DFT results

[one-shot HSE06 on r2SCAN+rVV10 orbitals and geometries] free-standing HfO₂ slab (parent phase: polar orthorhombic Pca21, orientation: (011), cation layers: 4), polar axis c, with 1 × (OH⁻ added on the positive face and H⁺ added on the negative face) per 37 Å² cell (remark: not checked against measurements): surface energy per unit area (mean of both faces, relative to the crystal and free H2O at 0 K) = 1.02 J/m², energy with respect to the bulk monoclinic (P21/c) phase and isolated H₂O at 0 K = 665.7 meV per cation, polymorph energy of the bulk from which the slab was cut, measured from the monoclinic (P21/c) bulk = 71.9 meV per cation, E_ads per charge pair put on the faces of the bare film by taking up H₂O (negative if favourable) = -3.217 eV
[r2SCAN with a full core hole] amorphous InGaZnO4 of low density (4.75 g/cm³), O atom (of a hydroxyl; neighbours Ga at 1.93 Å (which has 4 O), Zn at 2.18 Å (4 O); H at 0.975 Å; 0.98 Å from the defect) at interstitial H (charge +1; as a hydroxyl; nearest metals Ga at 2.4 Å, Zn at 2.5 Å, Zn at 2.7 Å, Zn at 2.7 Å and Zn at 3.2 Å), 1 eV broadening, energy scale calibrated to ZnO's measured peak (remark: such values missed their lab check; a learned potential made the glass): onset energy of the oxygen K-edge NEXAFS spectrum at the 0.25 Mb level = 533.50 eV, O K-edge absorption centroid position in the 528–548 eV window = 538.90 eV, O K-edge NEXAFS peak position (1st of 2) = 535.4 eV, position of the 2nd of 2 oxygen K-edge absorption peaks = 538.5 eV
[transition-state theory on rev-vdW-DF2//r2SCAN+rVV10] Mo(110) with a (2×1) array of threefold-coordinated O adatoms at a coverage of 0.5 ML, HfCl4 adsorbed, 1.12 nm² cell, gas at 10 Pa (remark: not checked against measurements): log₁₀ of the equilibrium fractional surface coverage of the undissociated molecule at 250 °C, reactions excluded = 0.0
[r2SCAN] near-interfacial nitrogen vacancy in the Al₂SiO₅/GaN(0001) system, 1.5 Å into the GaN from interface 1, the Ga face, (0001), of GaN against Al2SiO5, total charge +1, reaction: the N vacancy + H2 → 2 H on its cations (remark: one path at one site in one model; not checked against measurements): forward energy barrier = 0.26 eV, Ea,rev = 1.60 eV, energy of reaction (final minus initial state) = -1.34 eV
[HISS] α-quartz SiO₂, Bi_Si center, net spin 0 μB at charge +1 and 1 μB at charge 0 (remark: such values missed their lab check): vertical emission energy for radiative electron capture at charge state +1 = 4.68 eV, vertical optical ionization energy, electron to the conduction band, initial charge state 0 = 7.69 eV, vertical emission energy for radiative capture of a hole by the defect in charge state 0 = 1.28 eV, vertical absorption energy for exciting a valence band electron to the defect at charge +1 = 4.30 eV
[r2SCAN+rVV10] amorphous ZrO₂ network, reaction Zr-O + NH3 → Zr-NH2 + H-O of one molecule with one Zr-O bond, at one 2.05 Å bond picked as typical, with the attacked Zr bonded to 7 O, and the leaving O to 3 Zr at angles of 98° and 140° to the bond, at the transition state (remark: a learned potential made the glass; other bonds change too; the attacked bond doesn't fully break): net charge on the attacked Zr by Bader partitioning = 2.65 e, Bader charge q(O) of the leaving atom = -1.35 e, Bader charge on the N atom of the molecule = -1.49 e, atoms-in-molecules (AIM) net charge of the transferred hydrogen = 0.55 e
[LDA] Pca2₁ ZrO₂ with Al on 12.5% and Nb on 12.5% of the cation sites, stress-free, one quasi-random Zr24Al4Nb4O64 cell (remark: not checked against measurements; uncertain, as one strain is very soft): bulk modulus K (VRH) = 174 GPa, Hill shear modulus, GH = 84 GPa
[HSE06] beta-Si₃N₄, V_Si–Hᵢ pair, in its lowest form at each charge (remark: not checked against measurements): variation in defect formation energy with Fermi level at the top of the valence band, charge state -3, isotropic volume change of -1.5% = 110 meV, variation in defect formation energy with Fermi level at the top of the valence band, charge state -3, isotropic volume change of +1.5% = -134 meV, change in defect formation energy at -2% biaxial strain in the (001) plane for charge state -3, with the Fermi level at the VBM = 36 meV, change in defect formation energy at +2% biaxial strain in the (001) plane for charge state -3, with the Fermi level at the VBM = -249 meV, strain-induced shift in formation energy for the lowest-energy defect orientation, uniaxial stress along [100], -1% strain, q = -3, EF = E_VBM = -42 meV, strain-induced shift in formation energy for the lowest-energy defect orientation, uniaxial stress along [100], +1% strain, q = -3, EF = E_VBM = -58 meV